harmonic transition-state theory on RPBE//rev-vdW-DF2 run on reaction Me-amd* → CH3CNCH3* + CH3N* on Al-terminated NiAl(100), Me-amd: N,N'-dimethylacetamidinate finished: decadic logarithm of the forward rate coefficient in s⁻¹ at 200 °C = 11.7, decadic logarithm of the forward rate coefficient in s⁻¹ at 300 °C = 12.1, decadic logarithm of the forward rate coefficient in s⁻¹ at 400 °C = 12.3, log10 of the reverse rate constant in s⁻¹ at 300 °C, per site at unit coverages = 7.1